DFT results

compound	space group	theory	remark	result
PON9	P2_1/c	r²SCAN+rVV10	-	enthalpy of formation 0.23 eV/atom
AgCu2Ca2	P4/mbm	r2SCAN	-	average partial charge on calcium by Bader partitioning 1.34 e; average partial charge on copper by Bader partitioning -0.91 e; average partial charge on silver by Bader partitioning -0.87 e
SnThI6	P-31c	r²SCAN+rVV10 shifted to the HSE06 gap	-	n⊥c (λ = 589 nm) 2.67; refractive index for 589 nm light polarised parallel to the c-axis 2.72
Pt3Ca2As	R-3m	r2SCAN	-	As quadrupolar coupling magnitude 75.6 MHz; highest zero-field quadrupole resonance frequency of the As nuclei 37.8 MHz
cuprous sulfate	Fddd	r²SCAN+rVV10	-	C11 54.2 GPa; C12 73.7 GPa; C13 40.2 GPa; C22 380 GPa; C23 72.7 GPa; C33 62.1 GPa
C15H9BrCl2O	P2_1	r²SCAN+rVV10	-	shortest C–H bond length 1.08 Å; shortest C–O bond length 1.22 Å; nearest-neighbour spacing d(C–C) 1.35 Å; shortest C–Cl bond length 1.73 Å; shortest C–Br bond length 1.89 Å
RuY3	Cmcm	r2SCAN	-	density of electronic states at εF 0.94 per eV per atom
Sn3Ti5P	P6_3/mcm	r2SCAN	-	cell volume per atom 17.8 Å^3/atom
Sn2InAu2	P2_1/m	r2SCAN	-	ε1 at 633 nm -25; Im(ε) at 633 nm 26
BiIn2S4	P4/nnc	r²SCAN + spin-orbit coupling	-	r2SCAN band gap with spin-orbit coupling 1.79 eV
CrFe2Ge	F-43m	r2SCAN	-	Im ε_inter at ħω = 3 eV 20; Im ε_inter at ħω = 5 eV 8.8
ZnLa2BaS5	I4/mcm	r2SCAN	-	centre of gravity of the occupied Zn 3d states with respect to the top of the valence band -6.39 eV; 3p orbital population per S atom (occupied states) 5.0; centre of gravity of the occupied S 3p states with respect to the top of the valence band -1.97 eV
Al2AuMg3Y3	P-62m	r2SCAN	-	hyperbolic bandwidth 0.00 eV; average interband ε₂ between 800 and 2500 nm 39
AuPd4Ti	Cmme	r2SCAN	-	shortest Ti–Pd bond length 2.63 Å; nearest-neighbour spacing d(Pd–Pd) 2.76 Å; shortest Pd–Au bond length 2.77 Å
NbNa2PN4	I-4	r2SCAN	-	conduction-band effective mass 1.20 m0
Al3NdSrO7	Cmm2	HSE06	4f levels left out	calculated band gap Eg 5.97 eV